At the DFT-r2SCAN level, the Σ29 (423)[11-2] symmetric tilt grain boundary in rock-salt TiN shows a radius of the largest interstitial hole, to the nearest nucleus of 2.01 Å.
At the r²SCAN+rVV10 level, the reaction Hf-N + NH3 → Hf-NH2 + H-N of one molecule with one Hf-N bond in amorphous Hf2Si2O5N2 network (attack at the Hf of one HfO4N2 unit, 2.38 Å bond taken as typical, leaving N attached to 2 Si and 2 Hf at 94°, 96° and 141° to this bond) (remark: a learned potential made the glass; other bonds change too; the highest of 2 saddles) shows a zero-point correction to the transition-state energy (relative to the free gas and the empty glass) of 0.09 eV.